Simulation summary

- W3IrB3 in Cmcm: r2SCAN TD-DFT reflectivity R at λ = 58.4 nm 35.9 %, TD-DFT reflectivity R at λ = 30.4 nm 0.48 %, inverse absorption coefficient α⁻¹ at 58.4 nm from time-dependent density functional theory 5.1 nm, inverse absorption coefficient α⁻¹ at 30.4 nm from time-dependent density functional theory 18.4 nm
- AlBS3 in Cc: r2SCAN TD-DFT reflectivity R at λ = 58.4 nm 12.7 %, TD-DFT reflectivity R at λ = 30.4 nm 0.27 %, inverse absorption coefficient α⁻¹ at 58.4 nm from time-dependent density functional theory 17.0 nm, inverse absorption coefficient α⁻¹ at 30.4 nm from time-dependent density functional theory 237.8 nm
- Li2BaSiS4 in I-42m: r2SCAN TD-DFT reflectivity R at λ = 58.4 nm 10.2 %, TD-DFT reflectivity R at λ = 30.4 nm 0.30 %, inverse absorption coefficient α⁻¹ at 58.4 nm from time-dependent density functional theory 12.3 nm, inverse absorption coefficient α⁻¹ at 30.4 nm from time-dependent density functional theory 160.1 nm
- MoRe3B4 in P-6m2: r2SCAN TD-DFT reflectivity R at λ = 58.4 nm 48.3 %, TD-DFT reflectivity R at λ = 30.4 nm 0.48 %, inverse absorption coefficient α⁻¹ at 58.4 nm from time-dependent density functional theory 5.0 nm, inverse absorption coefficient α⁻¹ at 30.4 nm from time-dependent density functional theory 26.2 nm
- WRe2C in P3m1: r2SCAN TD-DFT reflectivity R at λ = 58.4 nm 44.5 %, TD-DFT reflectivity R at λ = 30.4 nm 0.44 %, inverse absorption coefficient α⁻¹ at 58.4 nm from time-dependent density functional theory 4.5 nm, inverse absorption coefficient α⁻¹ at 30.4 nm from time-dependent density functional theory 22.6 nm
- LiAl3V2S8 in Imm2: r2SCAN TD-DFT reflectivity R at λ = 58.4 nm 14.4 %, TD-DFT reflectivity R at λ = 30.4 nm 0.18 %, inverse absorption coefficient α⁻¹ at 58.4 nm from time-dependent density functional theory 15.5 nm, inverse absorption coefficient α⁻¹ at 30.4 nm from time-dependent density functional theory 118.3 nm
- Os2IrB6 in Cmcm: r2SCAN TD-DFT reflectivity R at λ = 58.4 nm 45.2 %, TD-DFT reflectivity R at λ = 30.4 nm 1.64 %, inverse absorption coefficient α⁻¹ at 58.4 nm from time-dependent density functional theory 5.3 nm, inverse absorption coefficient α⁻¹ at 30.4 nm from time-dependent density functional theory 25.1 nm
- ScGaS3 in Cc: r2SCAN TD-DFT reflectivity R at λ = 58.4 nm 6.2 %, TD-DFT reflectivity R at λ = 30.4 nm 0.32 %, inverse absorption coefficient α⁻¹ at 58.4 nm from time-dependent density functional theory 21.0 nm, inverse absorption coefficient α⁻¹ at 30.4 nm from time-dependent density functional theory 29.7 nm
- LiAlSnS4 in I-4: r2SCAN TD-DFT reflectivity R at λ = 58.4 nm 5.4 %, TD-DFT reflectivity R at λ = 30.4 nm 0.13 %, inverse absorption coefficient α⁻¹ at 58.4 nm from time-dependent density functional theory 27.3 nm, inverse absorption coefficient α⁻¹ at 30.4 nm from time-dependent density functional theory 127.0 nm
- Th2S3 in Pnma: LDA TD-DFT reflectivity R at λ = 58.4 nm 7.4 %, TD-DFT reflectivity R at λ = 30.4 nm 1.14 %, inverse absorption coefficient α⁻¹ at 58.4 nm from time-dependent density functional theory 10.8 nm, inverse absorption coefficient α⁻¹ at 30.4 nm from time-dependent density functional theory 32.5 nm
- WRe14Ru in P-6m2: r2SCAN TD-DFT reflectivity R at λ = 58.4 nm 49.5 %, TD-DFT reflectivity R at λ = 30.4 nm 0.25 %, inverse absorption coefficient α⁻¹ at 58.4 nm from time-dependent density functional theory 4.0 nm, inverse absorption coefficient α⁻¹ at 30.4 nm from time-dependent density functional theory 33.5 nm
- Be3Si4CN6 in R3: r2SCAN TD-DFT reflectivity R at λ = 58.4 nm 43.1 %, TD-DFT reflectivity R at λ = 30.4 nm 1.12 %, inverse absorption coefficient α⁻¹ at 58.4 nm from time-dependent density functional theory 6.1 nm, inverse absorption coefficient α⁻¹ at 30.4 nm from time-dependent density functional theory 29.8 nm